First-principles data

Calculations on trigonal CaMg₂As₂(101̄1) contacted by hexagonal NbN(101̄0), lattice match 2 with r2SCAN+rVV10 with HSE06 band edges (remark: this method failed a lab check: a barrier's change between two metals on one substrate) yield an electron barrier of 1.79 eV and a hole barrier of 0.0532 eV.